Q: What does r2SCAN give for CrPd$_{4}$Ag [#47]?
A: The V$_{zz}$(Cr) is 0.58 ×10²¹ V/m², the Cr quadrupolar asymmetry parameter η$_{Q}$ is 0.47, the size of the Cr NMR quadrupolar coupling C$_{Q}$ is 2.12 MHz, the highest nuclear quadrupole resonance frequency of chromium is 1.10 MHz, the V$_{zz}$(Ag) is 1.09 ×10²¹ V/m² and the Ag quadrupolar asymmetry parameter η$_{Q}$ is 0.18.